Q: What does HSE give for CdZnGe4O10 (space group Amm2) (under biaxial strain of -0.8% in the (001) plane)?
A: The theoretical band gap is 2.7 eV.

Task: estimate the GGA-PBEsol result for BiAlPAs (space group Pmm2) (remark: without LO-TO splitting).
Answer: highest zone-center phonon 399 cm⁻¹

Q: What does vdW-DF-cx give for γ-TiCu?
A: The density of states at the Fermi level is 0.610 states/eV per atom, the mean Fermi velocity is 3.962 10⁵ m/s and the energy relative to the P-6m2 structure is -246.5 meV/atom.

Q: What does r²SCAN+rVV10 give for WCoNi2 (space group Pmmm) (remark: not the ground state; doubtful: it includes the strain energy of another functional's geometry)?
A: The formation energy is 0.1 eV per atom.

Task: estimate the PET-OMAD-S (machine-learned potential) result for Ba3SrMo4O16 (space group P1) (under biaxial strain of +1.5% in the (010) plane).
Answer: energy relative to the unstrained cell 2.192 meV/atom and mean in-plane stress, positive in tension 1.469 GPa

Task: estimate the WC result for NbMoCN (space group C2) (-3% biaxial strain in the (001) plane).
Answer: density of states within about 0.2 eV of the Fermi level 0.172 states/eV per atom

Task: estimate the PET-OMat-S (machine-learned potential) result for YSc2GaN4 (space group I4/mmm) (with the lattice vectors of YSc2InN4).
Answer: lowest optical phonon at the zone centre (negative if imaginary) -171.0 cm⁻¹

Q: What does PBE+D3(BJ) give for AgIn2Sn2 (space group I4mm) (under biaxial strain of -0.75% in the (001) plane)?
A: The volume is 25 Å³ per atom.

Q: What does rigid-ion Morse (force field) give for CoZnO2 (space group P1)?
A: The volume is 12 Å³ per atom.

Task: estimate the TPSS result for Ta2Nb2MoRuN6 (space group P-6) (remark: doubtful: it includes the strain energy of another functional's geometry).
Answer: formation energy -0.6 eV per atom

Q: What does PET-OMat-S (machine-learned potential) give for AgAu4Pd (space group P-6m2) (remark: without LO-TO splitting)?
A: The highest zone-center phonon is 160 cm⁻¹.

Task: estimate the r²SCAN result for BeGeCTe (space group I2_12_12_1) (uniaxial [100] strain of -0.8%).
Answer: longest distance from Te to its first shell of neighbours 2.592 Å and mean transverse strain 0.271 %